Computed values

Compound, Symmetry, System, Theory, Remark, Work function [eV]
Ba1 Bi5, Immm, "(100) surface, 7.6 Å film", DFT (r2SCAN), doubtful: the cell's symmetry or starting geometry may have kept it from a lower structure, 3.88
Al1 Hf8, I4/mmm, "(001) surface, 8.5 Å film", MS-PBEl, -, 3.79
Cu7 Ni2, P-31m, "(10-10) surface, 15.0 Å film", hybrid DFT (HSE06), -, 4.21
Sn3AsTe2, C2/m, "(001) surface, 6.6 Å film", HISS+SOC, -, 4.87
Pd1 Ta1 Zn2, P4/mmm, "(110) surface, 6.1 Å film", r²SCAN+SOC, "doubtful: the k-mesh, or the interpolation on it, may be too coarse", 4.46
S2 Zr5, C2/c, "(001) surface, 9.6 Å film", hybrid DFT (HSE06), -, 3.48
PdAgSn2, -, "(11-20) film, about 10 Å thick", DFT (LDA), -, 4.73
Ca1 Cu2 Zn2, I4/mmm, "(100) surface, 6.2 Å film", BLYP, -, 2.62
Mn2AlO6, -, "(10-10) film, about 8 Å thick (on the ordered crystal's own axes), with Zn for the outermost Mn", DFT (LDA), "doubtful: the run may have ended in a false, metastable or unconverged electronic or spin state", 6.72
Ga1 Ru2 W1, P4/mmm, "(110) surface, 6.3 Å film", DFT-PBEsol, -, 4.87
Cu3 Pt3 Ti2, R32, "(10-10) surface, 6.1 Å film", DFT (r2SCAN), -, 4.51
Ge1 Th2, I4/mcm, "(101) surface, 4.6 Å film", hybrid DFT (HSE06), -, 3.33
Pd4 Si4 Sr1, -, "(100)-oriented film, about 8 Å thick (on the ordered crystal's own axes), with Ni for the outermost Pd", hybrid DFT (HSE06), -, 4.23
LaScC, Pmmn, "(010) surface, 9.2 Å film", r²SCAN+SOC, -, 2.67
Ba2Rh2Zn, R-3m, "(11-20) surface, 6.7 Å film", DFT (r2SCAN), -, 2.51
MnFeSi, P-62m, "(10-10) surface, 21.8 Å film", DFT (r2SCAN), -, 4.41
Co2 Ru1 Ta1, I4/mmm, "(100) surface, 3.7 Å film", DFT-PBEsol, -, 4.39
Ge1 Pt2 Sr1, P6_3/mmc, "(10-10) surface, 7.5 Å film", r²SCAN+SOC, -, 3.63
Hf2 Se6 Ta1, -, "neutral hafnium-site vacancy in a sheet, 27-atom cell", DFT (r2SCAN), doubtful, 5.90
Ba1 Ru1 Y3, P6_3/mmc, "(10-10) surface, 20.2 Å film", hybrid DFT (HSE06), -, 2.67
MoIrAl, -, "(001) film, about 11 Å thick ({10-10} on the underlying hexagonal axes), with Ru for the outermost Al", hybrid DFT (HSE06), doubtful, 4.95
Bi1 Ca1 Cu1, P-62m, "(10-10) surface, 6.2 Å film", r²SCAN+D3(BJ)-ATM, doubtful, 2.75
Ag3 Pd4, -, "(101)-oriented film, about 8 Å thick ({771} on the underlying cubic axes)", optPBE-vdW, -, 4.84
Co1 In2, -, "(101)-oriented film, about 8 Å thick, with Ir for the outermost Co", DFT (r2SCAN), "doubtful: the cells may be in different spin or electronic states, so their differences needn't come from the stated change", 4.42
LaPtAuSi2, P4/nmm, "(100) surface, 10.8 Å film", HISS+SOC, -, 4.24
HfZrCN, P3m1, "(11-20) surface, 6.4 Å film", BEEF-vdW, -, 3.64
MgTiCuIn, -, "(110) film, about 11 Å thick", DFT-PBEsol, -, 4.06
Mg2 Pt1 Sr1, Cmcm, "(001) surface, 8.1 Å film", hybrid DFT (HSE06), -, 3.13
Ba1 Cu1 Zn2, R-3m, "(11-20) surface, 8.5 Å film", r²SCAN+SOC, -, 2.78
Ni3Sn2Sb2, Cm, "(010) surface, 4.0 Å film", GAM, -, 4.30
Co1 Mn2 V1, Fm-3m, "(110) surface, 8.0 Å film", DFT-PBEsol, doubtful, 4.85
Cu1 Ru1 Zn2, -, "(110)-oriented film, about 8 Å thick", MGGAC, -, 4.71